Computed values

According to DFT-HSE06, NaLuRuH6 (F-43m) has a theoretical largest energy gap near the Fermi level of 4.059 eV and a theoretical energy gap between occupied and unoccupied states of 4.059 eV.
At the DFT-PBEsol level, a neutral missing Cs atom in CsMg3CdAs3 (Pmm2) (32-atom supercell, elemental reference states) shows a formation enthalpy of 2.94 eV.
According to DFT-HSE06, the (010) In3Al2P5 surface (Cm) (d_slab = 6.1 Å) has a surface energy of 0.83 J/m².
According to DFT-HSE06, a neutral missing Ta atom in TaWMo2N4 (P-3m1) (periodic cell with 32 atoms) has a density of states within about 0.4 eV of the Fermi energy of 0.321 states/eV per atom.
At the HSE12s level, Al substituting for Ge (next to 4 Ge and 4 Zr) in ZrAuGe2 (P4/nmm) (1 out of 16) shows a density of states within about 0.4 eV of the Fermi energy of 0.371 states/eV per atom.
At the DFT-PBEsol level, Ti3Mo2Pt (P4/mmm) shows a wavenumber of the lowest-lying optical phonon at the Brillouin zone centre (negative if imaginary) of 69.51 1/cm.
According to PBEsol+DMFT, S substituting for N (5-fold site) in BaCaCoN2 (C2/m) (doped with 25% sulfur) has a largest persistent d-electron local moment in the paramagnet of 1.054 Bohr magnetons and a maximum equal-time d-shell moment of 1.635 Bohr magnetons.
According to DFT-HSE06, neutral F in an interstitial position in HPbOI (C2/m) (periodic cell with 32 atoms) has a theoretical energy gap between occupied and unoccupied states of 0.000 eV.
According to DFT-r2SCAN, the (101) surface of TiBi2 (I4/mcm) (11.2 Å film) has an average nearest-neighbor distance of 2.851 Å, a film thickness (nucleus to nucleus) of 9.796 Å and a shortest nearest-neighbor distance of 2.713 Å.
At the vdW-DF-C09 level, BaAu3Si (I4mm) shows a density of states within about 0.4 eV of the Fermi energy of 0.411 states/eV per atom.
At the MACE-MPA-0 (machine-learned potential) level, Ge substituting for Bi (site 1 of 2) in KNaMg2Bi2 (P4mm) (1 out of 8) shows a substitutional energy of 0.88 eV.
According to DFT (LDA), Sn substituting for S (site 1 of 2) in 4H-ZnS (1 out of 16) has a theoretical energy gap between occupied and unoccupied states of 0.000 eV.
At the r2SCAN+SOC level, Au substituting for Cu in ScCuGa2 (Cmcm) (1 in 8) (remark: doubtful: it includes the strain energy of another functional's geometry) shows a substitutional energy of -0.47 eV.
At the mBEEF level, a neutral Co-on-Cu antisite (next to 8 Al, 5 Cu and 1 Ru) in Ru2CoCu2Al5 (P4mm) (40-atom cell) (remark: doubtful) shows a net magnetic moment of the simulation cell (spin only) of 3.62 Bohr magnetons and a largest atomic spin magnetic moment of 1.379 Bohr magnetons.
At the DFT-r2SCAN level, Pt substituting for Cu (site 1 of 2) in luzonite Cu3AsS4 (1 out of 12) shows a density of states within about 0.4 eV of the Fermi energy of 0.275 states/eV per atom.
According to DFT-HSE06, the (101) BaAlGeF surface (P4/nmm) (d_slab = 11.6 Å) has a theoretical Eg (direct) of 0.211 eV.
According to DFT-HSE06, Nb3B2 (P4/mbm) has a theoretical electronic band gap of 0.00 eV. When it is measured, the band gap is 0 eV (metallic, no gap).
At the DFT-PBEsol level, HfZr2Rh3 (Immm) shows a bulk modulus of 183 GPa.
According to vdW-DF, the (110) TaFeRhZn surface (F-43m) (d_slab = 4.2 Å) has a magnetic moment of 0.31 μB per atom.
According to DFT-HSE06, the (010) surface of Ca2PtAu (Amm2) (5.8 Å film) has a workfunction of 3.05 eV.
At the DFT-PBEsol level, Ni substituting for Co in CoPdCuSn (P3m1) (1 out of 9) shows a density of states within about 0.4 eV of the Fermi energy of 0.945 states/eV per atom.
At the DFT-HSE06 level, a neutral missing Pb atom (site 1 of 2) in Pb2HfSnO6 (R3) (30-atom supercell, elemental reference states) shows a formation enthalpy of 4.37 eV.
According to vdW-DF2, the (100) Pd2Cu2InSn surface (I4mm) (d_slab = 7.5 Å) has a density of states within about 0.2 eV of the Fermi energy of 0.405 states/eV per atom.
At the rMS-RPBEl level, Nb4Ru (C2/m) shows a density of states within about 0.2 eV of the Fermi energy of 0.742 states/eV per atom.